crystal & symmetry & system & method & remark & result \\
\hline
gas-phase dissociative electron attachment e⁻ + As(SiMe3)Cl2 → AsCl2⁻ + SiMe3 & - & - & PBE0-D3(BJ)//ωB97X-D3(BJ) & not checked against measurements; a ground state's spin is unsure & reaction threshold energy from thermochemistry at 0 K 1.03 eV \\
tetragonal BaTiO$_3$ & P4mm & Ni$_{i}$ & r2SCAN with HSE06 band edges + a polaron self-interaction correction & the perfect host is probably unstable at 0 K; a lower state may be missing; less sure for a partly filled d or f shell; the host's gap is unsure & double donor level (+1/+2) above E$_v$ 2.71 eV; double donor level (+1/+2) below E$_c$ 0.60 eV \\
single molybdenum atom on the (110) face of iron & - & - & RPBE & the same calculation in r2SCAN+rVV10 missed its lab check on barriers; functionals disagree on its spin & E$_a$ for hopping along the fast-diffusion direction 0.201 eV \\
cyclo[C(CH$_2$CH$_3$)(SiCl$_2$)CHCHCHCH] on Si-terminated IrSi(011) (axes b < a < c) & - & - & RPBE//rev-vdW-DF2 & the same calculation in rev-vdW-DF2 missed its lab check & ΔE$_{form}$ (ref. CH$_4$(g), SiH$_4$(g), HCl(g), H$_2$(g)) 5.86 eV \\